DFT results

Y,Ta-codoped polar orthorhombic Hf$_{0.5}$Zr$_{0.5}$O$_2$ (Pca2₁) with 12.5% Y and 12.5% Ta on the cation sites (no applied stress, Hf$_{12}$Zr$_{12}$Y$_4$Ta$_4$O$_{64}$ quasirandom supercell (one configuration), homogeneous reversal via polar-spacer layer interchange) was studied in r²SCAN+rVV10, where its average anion displacement during polarization switching, measured against the cations equals 0.567 angstrom and its average effective charge carried by an anion during switching equals -1.96 e.